At the PBEsol level, LaTlInBiSe$_{4}$ (P2/m, #10) shows a shear modulus (Hill average) of 19.82 GPa, a Young's modulus (Hill average) of 50.99 GPa, a highest zone-centre vibration of the computed cell of 153.9 cm⁻¹, an energy of mixing from LaIn2BiSe4 and LaTl2BiSe4 in the P2/m structure of 6.769 meV/atom, a Poisson's ratio (Hill average) of 0.286 and a longitudinal speed of sound in a polycrystal of 3.101 km/s.
At the HSE06 level, a neutral Co vacancy in CoCuAl (P21/m) (24-atom cell, from the pure elements) (remark: doubtful: it includes the strain energy of another functional's geometry) shows a formation energy of 1.52 eV.
According to HSE06, the (010) Nb$_{2}$Ni$_{2}$GeSi surface (Pmc2$_{1}$, #26) (14.2 Å film) has a calculated band gap of 0.00 eV.
At the DD-r2SCANH level, a neutral Ge-on-Zn antisite in Li2ZnGeO4 (Pmn21) (32-atom cell) shows a calculated widest gap near the Fermi level of 4.484 eV and a calculated gap between filled and empty levels of 4.484 eV.
According to r²SCAN, the neutral point defect V$_{Se}$ (site 2 of 2) in PbCd$_{3}$S$_{3}$Se (Cm, #8) (32-atom cell, from the pure elements) (remark: doubtful: it includes the strain energy of another functional's geometry) has a formation energy of 2.09 eV.
At the r2SCAN+rVV10 level, BeCdSn$_{2}$As$_{4}$ (I$\bar{4}$, #82) shows a mean electron effective mass of 0.05 m_e.
At the PET-OMat-S (machine-learned potential) level, the neutral point defect Ti$_{La}$ in BaLaTi$_{2}$O$_{5}$ (P4/mmm, #123) (36-atom cell, from the pure elements) shows a formation energy of 3.04 eV.
According to HSE06, the (001) Ti$_{4}$VN$_{4}$ surface (I4/m, #87) (4.2 Å film) (remark: doubtful: it includes the strain energy of another functional's geometry) has a surface energy of 1.71 J/m2.
At the r²SCAN level, InSn11O6F6Br6 (P1) shows a largest spin moment on one atom of 0.410 μB.
According to r2SCAN+rVV10, the point defect Fe$_{Cu}$ (5-fold site) in mcbirneyite (Cu$_{3}$V$_{2}$O$_{8}$) (1 in 6) has a net spin moment of the cell of 9 μB and a largest spin moment on one atom of 3.888 μB.
According to PBEsol, the (111) Cu3Au-type CrPt$_{3}$ surface (6.7 Å film) has a net magnetic moment of 0.67 μB/atom.
According to r²SCAN, the (11-20) surface of Ir3Co (P-6m2) (5.4 Å film) (remark: doubtful) has a work function of 4.95 eV.